DFT results

| crystal | symmetry | case | method | remark | result |
|---|---|---|---|---|---|
| cubic CaS(100)/trigonal CaMg2Sb2(0001) | - | - | r²SCAN+rVV10 with HSE06 band edges | - | Ev(film) - Ev(substrate) -2.44 eV; Ec(film) - Ec(substrate) -0.218 eV |
| In0.9375Ga0.0625As/In0.6875Al0.3125As0.125P0.875 on AlAs0.375Sb0.625(001) | - | - | HSE06 + SOC | - | Ec(second layer) - Ec(first layer) 0.813 eV; Ev(first layer) - Ev(second layer) 0.388 eV; calculated band gap Eg of the first layer 0.334 eV; calculated band gap Eg of the second layer 1.53 eV |
| NiCo3 | Pmma | (021) facet | r2SCAN | - | γ_surf 2.42 J/m² |
| MoO3 on WSeS | - | - | r²SCAN+rVV10 with HSE06 band edges | unreliable, as it has next to no gap | Ec(top layer) - Ec(bottom layer) -1.76 eV |
| Fm-3m KF(100) on I41/amd TaBO4(110) | - | - | r²SCAN+rVV10 | - | W_sep 0.509 J/m²; shortest nearest-neighbor distance across the interface 1.97 Å; interfacial dipole shift -2.52 eV |
| cubic Li2S(110)/cubic AlP(110) | - | - | r²SCAN+rVV10 with HSE06 band edges | - | Ev(film) - Ev(substrate) -1.42 eV; Ec(film) - Ec(substrate) 0.640 eV |
| α-Ta(110)/cubic CaO(100), coincidence cell 2 | - | - | r²SCAN+rVV10 | - | shortest nearest-neighbor distance across the interface 2.13 Å; interfacial dipole shift 4.05 eV |
| In2Ca | P63/mmc | - | r2SCAN | - | bulk elastic modulus 45 GPa |
| trigonal CaI2(0001)/rhombohedral Bi2GeTe4(0001) | - | - | r²SCAN+rVV10 | - | W_sep 0.221 J/m²; shortest nearest-neighbor distance across the interface 4.19 Å; interfacial dipole shift -0.136 eV |
| cubic NaCl(100)/orthorhombic Bi2SiO5(100) | - | - | r²SCAN+rVV10 with HSE06 band edges | - | Ev(film) - Ev(substrate) -0.565 eV; Ec(film) - Ec(substrate) 2.38 eV |
| PtSi contact on CdSe(0001) | - | - | r2SCAN | - | interfacial energy σ 0.688 J/m² |
| F-43m ZnTe(110) on I4/mmm La2O2Te(103) | - | - | r²SCAN+rVV10 with HSE06 band edges | - | Ev(film) - Ev(substrate) 0.0434 eV; Ec(film) - Ec(substrate) -0.540 eV |